Simulation summary

- Si(111) surface with each topmost Si atom bonded to one H atom, etch step (*Si)3SiH + Br(g) → (*Si)3Si• + HBr(g) (Br• taking H), periodic slab with a lateral area of 1.15 nm²: r2SCAN+rVV10 (remark: not checked against measurements; without the halogen atom's spin-orbit coupling) reaction energy (from the separated reactants to the separated products) -0.51 eV
- otherwise unpassivated Ge(001)-(2×1), reaction SiH2CH3* → SiH(CH3)* + H* (decomposition of an adsorbed fragment; the group's H moves to a surface Ge atom that is two bonds from its site, and its Si atom bonds to a surface Ge atom that is two bonds from its site) at the two atoms of one dimer (Ge-SiH2CH3 and Ge-H), 2.56 nm² slab cell: rev-vdW-DF2//r2SCAN+rVV10 (remark: not checked against measurements) reaction energy 0.23 eV, reaction energy (to the product, at the best site found) -0.03 eV
- reaction Rh(C2H4)(acac)* → Rh(acac)* + C2H4* on Rh(100), acac: acetylacetonate: rev-vdW-DF2 (remark: this method puts whole depositions too far uphill) reaction energy (each species adsorbed separately) 0.18 eV
- splitting of chemisorbed N(CH3)2 into adsorbed CH3NCH2 and a hydrogen adatom on Al-terminated NiAl(100): r2SCAN+rVV10//rev-vdW-DF2 (remark: not checked against measurements) reaction energy (each species adsorbed separately) -0.53 eV
- clean bixbyite Y2O3(111) surface, etch step *OH + *OH → *O + H2O(g) (H2O forming from OH and a neighbouring OH; once the site has reacted with 2 HCl), periodic slab with a lateral area of 1.94 nm²: rev-vdW-DF2//r2SCAN+rVV10 (remark: not checked against measurements; other bonds change too; the initial surface may have a lower form) reaction energy (to the separated products, at the best site found) 2.75 eV
- cleavage of CHCN* into CHC* and N* on the Al/Cu-terminated (101) surface of θ-phase CuAl2: rev-vdW-DF2 (remark: not checked against measurements; the surface itself rearranges) reaction energy (each species adsorbed separately) -0.03 eV
- CH2CCC* → CHCCC* + H* on the Sc/Si-terminated ScSi(010) surface (lattice constants c < a < b): r2SCAN+rVV10//rev-vdW-DF2 (remark: not checked against measurements) reaction energy (each species adsorbed separately) 0.42 eV
- the reaction CNH2* → CNH* + H* on Al/Ru-terminated RuAl(110): RPBE//rev-vdW-DF2 (remark: not checked against measurements) reaction energy (each species adsorbed separately) 0.17 eV